Calculated properties

Crystal & Symmetry & measured & Functional & Remark & Result \\
\hline
Sc3ON & R-3 & - & r²SCAN & the magnetic order is undecided & largest atomic moment 0.19 μB; magnetisation 0.24 T; size of the spin polarisation at Fermi level 13 %; lead of parallel spins over the best other order 0.0 meV per magnetic atom \\
FeBeSi & Fdd2, No. 43 & FeBeSi (Γ): density = 5.13 g/cm³ & r²SCAN & - & density 5.38 g/cm³; energy above competing phases -12 meV/atom \\
TiV2C3 & I4/mmm & - & r²SCAN & - & density 5.54 g/cm³; cohesive energy 6.81 eV/atom; states at Fermi level 0.473 per eV per atom \\
TaVO$_5$ & P4/n, No. 85 & - & r²SCAN+U & - & bulk modulus 53 GPa \\